## LiHfCu4 [F-43m, No. 216], (331) surface plane
r2SCAN meta-GGA results
surface energy σ: 1.73 J/m^2

## Sc3HfSiO4(AsO4)3 [P-4m2, No. 115], (100) surface plane
r2SCAN meta-GGA results
surface energy σ: 0.77 J/m^2

## Tl2Ru2O7 [Fd-3m], (110) surface
r2SCAN meta-GGA results
surface energy σ: 0.98 J/m^2

## Zn2Ga2S5 [C2, No. 5], (32-1) surface plane
r2SCAN meta-GGA results
surface energy σ: 0.59 J/m^2

## La3Ni2PtAl3 [P-62m], (21-30) surface, no spin
r2SCAN meta-GGA results
surface energy σ: 1.18 J/m^2

## InGa14SnO24 [P1, No. 1], (110) surface plane
r2SCAN meta-GGA results
surface energy σ: 0.55 J/m^2

## ScNiPd4Pt8 [P-1, No. 2], (111) surface plane
r2SCAN meta-GGA results
surface energy σ: 1.62 J/m^2

## SrPbTe2 [R-3m, No. 166], (10-11) surface plane
r²SCAN+rVV10 results
surface energy σ: 0.51 J/m^2

## CaAl3 [R-3m, No. 166], (01-18) surface plane
r2SCAN meta-GGA results
surface energy σ: 0.93 J/m^2

## Sr4La5In5Ta2O24 [P-1, No. 2], (001) surface plane
r2SCAN meta-GGA results
surface energy σ: 1.10 J/m^2

## MgPt3Sn5 [Imm2, No. 44], (031) surface plane
r2SCAN meta-GGA results
surface energy σ: 0.72 J/m^2

## LiY2AsO6 [P21/c, No. 14], (112) surface plane
r2SCAN meta-GGA results
surface energy σ: 1.31 J/m^2

## CoPt [Cmcm], (001) surface
r2SCAN meta-GGA results
surface energy σ: 1.97 J/m^2

## Cs2NH2 [C2, No. 5], (201) surface plane
r²SCAN+rVV10 results
surface energy σ: 0.12 J/m^2

## alumina [C2/c, No. 15], (111) surface plane
r2SCAN meta-GGA results
surface energy σ: 1.34 J/m^2
measured: Al2O3 (phase not stated): mean surface energy = 0.905 J/m² (face)

## In3AlO6 [Pnma], (102) surface
r2SCAN meta-GGA results
surface energy σ: 1.31 J/m^2

## Ba2Ga [Pnma, No. 62], (201) surface plane
r²SCAN+rVV10 results
surface energy σ: 0.55 J/m^2

## ThRuTe [F-43m, No. 216], (111) surface plane
r2SCAN meta-GGA results
remark: may be polar
surface energy σ: 1.03 J/m^2

## Fe3SnGe [R-3m, No. 166], (10-11) surface plane
r2SCAN meta-GGA results
surface energy σ: 1.21 J/m^2

## LiGdHg16Be2Se20 [P1, No. 1], (101) surface plane
r²SCAN+rVV10 results
remark: perhaps lowered by a distortion
surface energy σ: 0.37 J/m^2

## AgHgVO4 [Pnma], (201) surface
r2SCAN meta-GGA results
surface energy σ: 0.40 J/m^2

## LiNbO3-type ZnTiO3 [R3c], (11-26) surface
r2SCAN meta-GGA results
surface energy σ: 1.30 J/m^2

## Mn3H13P7O17 [P1], (10-2) surface
r²SCAN+U+rVV10 results
remark: perhaps lowered by a distortion
surface energy σ: 0.17 J/m^2

## Re3B4 [Cmcm, No. 63], (131) surface plane
r2SCAN meta-GGA results
surface energy σ: 3.55 J/m^2